Simulation summary

- Zr₆RuTe₂ [P31m], neutral point defect Teᵢ, 27 atoms/cell: GGA-PBEsol near-Fermi-level density of states (DOS, window half-width ≈ 0.4 eV) 0.738 states/eV per atom
- CrPd₁₂Sn₃ [P4/mmm], point defect Zn_Sn (site 1 of 2), 1 out of 6: r2SCAN+rVV10 near-Fermi-level density of states (DOS, window half-width ≈ 0.4 eV) 0.719 states/eV per atom, spin polarization around the Fermi energy 23.86 %, net spin magnetisation per cell 6.176 μ_B, maximum spin magnetic moment on a single atom 3.430 μ_B
- Sc₃AsSe₂ [C2/m]: r2SCAN+rVV10 near-Fermi-level density of states (DOS, window half-width ≈ 0.4 eV) 0.484 states/eV per atom
- La₃Co₂In₄ [P3]: LDA near-Fermi-level density of states (DOS, window half-width ≈ 0.4 eV) 0.818 states/eV per atom
- diiron silicide (Fe₂Si) [P3̄m1]: HISS near-Fermi-level density of states (DOS, window half-width ≈ 0.4 eV) 0.300 states/eV per atom, spin polarization around the Fermi energy -29.93 %, maximum spin magnetic moment on a single atom 3.063 μ_B
- Y₅Ir₂ [P1̄], point defect Pd_Ir, 1 out of 8: BEEF-vdW near-Fermi-level density of states (DOS, window half-width ≈ 0.4 eV) 1.048 states/eV per atom
- ordered In₂.₅Al₀.₅NAs₂ [P3m1], point defect Sn_As (site 1 of 4), 1 out of 12: r2SCAN+rVV10 near-Fermi-level density of states (DOS, window half-width ≈ 0.4 eV) 0.125 states/eV per atom
- ZrRhAu [I4mm], point defect Cu_Rh, 1 out of 9: r²SCAN near-Fermi-level density of states (DOS, window half-width ≈ 0.4 eV) 0.476 states/eV per atom
- Hf2CuNi5 [Pmm2]: GGA-PBEsol near-Fermi-level density of states (DOS, window half-width ≈ 0.4 eV) 0.546 states/eV per atom, alloy formation enthalpy from the Pmmn parent compounds HfNi₃ and HfCu₃ -1.721 meV atom⁻¹
- HfPd₉Sn₂ [P4/mmm]: r2SCAN+D3(BJ)-ATM near-Fermi-level density of states (DOS, window half-width ≈ 0.4 eV) 0.224 states/eV per atom
- SrLa₃Zn₂ [P4/mmm], point defect Mg_Zn, 1 out of 8: r²SCAN near-Fermi-level density of states (DOS, window half-width ≈ 0.4 eV) 1.086 states/eV per atom
- HfPd₂In [P4/mmm], neutral point defect Vac_Pd, 32 atoms/cell: HSE near-Fermi-level density of states (DOS, window half-width ≈ 0.4 eV) 0.369 states/eV per atom
- Ta4AlC3 [P63/mmc], O substituting for C (site 2 of 2), 4.17% O: GGA-PBEsol near-Fermi-level density of states (DOS, window half-width ≈ 0.4 eV) 0.331 states/eV per atom
- Ni₃Cu₃Al₂ [P3m1]: r²SCAN near-Fermi-level density of states (DOS, window half-width ≈ 0.4 eV) 0.632 states/eV per atom, spin polarization around the Fermi energy -43.86 %, maximum spin magnetic moment on a single atom 0.799 μ_B
- Lu₄Rh₇Ge₆ [Im3̄m], neutral point defect Luᵢ, 34 atoms/cell: MS1 near-Fermi-level density of states (DOS, window half-width ≈ 0.4 eV) 0.342 states/eV per atom
- Sc5As3 [P63/mcm]: LDA near-Fermi-level density of states (DOS, window half-width ≈ 0.4 eV) 0.787 states/eV per atom
- Hf4CuZn [P4/mcc], neutral Zn-on-Hf antisite, 24-atom cell: HSE near-Fermi-level density of states (DOS, window half-width ≈ 0.4 eV) 0.733 states/eV per atom
- ordered Zr₅Mo₀.₅W₀.₅ [P1̄]: GGA-PBEsol near-Fermi-level density of states (DOS, window half-width ≈ 0.4 eV) 1.323 states/eV per atom, Voigt–Reuss–Hill shear modulus 39.32 GPa, polycrystalline Young's modulus (Hill) 104.8 GPa, frequency of the highest optical mode at Γ in the computed cell 197.8 cm⁻¹, alloy formation enthalpy from the C2/m parent compounds Zr₅Mo and Zr₅W 0.119 meV atom⁻¹, VRH Poisson's ratio 0.332
- silver indium selenide (AgInSe₂) [R3̄m], point defect Bi_Se, 1 out of 26: HSE (remark: doubtful: the run may have ended in a false, metastable or unconverged electronic or spin state) near-Fermi-level density of states (DOS, window half-width ≈ 0.4 eV) 0.210 states/eV per atom
- MgLa2Zn3Al4 [C222], Ga substituting for Al (site 1 of 3), 1 in 12: r²SCAN near-Fermi-level density of states (DOS, window half-width ≈ 0.4 eV) 0.313 states/eV per atom
- ordered BaIn₃.₅Al₀.₅ [P4̄m2]: r2SCAN+D3(BJ) near-Fermi-level density of states (DOS, window half-width ≈ 0.4 eV) 0.260 states/eV per atom
- TaMoRh₃Co₃ [P6̄m2], neutral point defect Rh_Co, 24 atoms/cell: GGA-PBEsol near-Fermi-level density of states (DOS, window half-width ≈ 0.4 eV) 0.829 states/eV per atom, spin polarization around the Fermi energy -0.52 %, maximum spin magnetic moment on a single atom 0.277 μ_B
- K₄W₂OCl₁₀ [I4/mmm], neutral point defect Vac_K (10-fold site), 34 atoms/cell: HSE near-Fermi-level density of states (DOS, window half-width ≈ 0.4 eV) 0.346 states/eV per atom
- Sc5C [C2/m]: GGA-PBEsol near-Fermi-level density of states (DOS, window half-width ≈ 0.4 eV) 1.302 states/eV per atom
- CsCl-type VRu, point defect Lu_V, 6.25% Lu substitution: LDA near-Fermi-level density of states (DOS, window half-width ≈ 0.4 eV) 1.390 states/eV per atom
- Sc5Ge3 [P63/mcm], Al substituting for Ge, 1 in 12: GGA-PBEsol near-Fermi-level density of states (DOS, window half-width ≈ 0.4 eV) 0.700 states/eV per atom
- LaYCu₂ [Fm3̄m], point defect Au_Cu, 1 out of 16: GGA-PBEsol near-Fermi-level density of states (DOS, window half-width ≈ 0.4 eV) 0.889 states/eV per atom
- Ba₂PdAg₃Sb₄ [P4̄m2], neutral point defect Hᵢ, 30 atoms/cell: HISS (remark: doubtful) near-Fermi-level density of states (DOS, window half-width ≈ 0.4 eV) 0.297 states/eV per atom
- L12 Ni₃Ge, point defect Ga_Ge, 25% Ga substitution: LDA near-Fermi-level density of states (DOS, window half-width ≈ 0.4 eV) 0.862 states/eV per atom
- ZrWN₂ [P6̄m2], point defect Bi_Zr, 1 out of 8: r2SCAN+rVV10 near-Fermi-level density of states (DOS, window half-width ≈ 0.4 eV) 0.408 states/eV per atom
- SrMgZnGa₂ [I4̄m2]: PBEsol+D3(BJ) near-Fermi-level density of states (DOS, window half-width ≈ 0.4 eV) 0.406 states/eV per atom
- Rh2NiGa3 [P4/mmm], Al substituting for Ga (14-fold site), 1 in 12: r²SCAN near-Fermi-level density of states (DOS, window half-width ≈ 0.4 eV) 0.420 states/eV per atom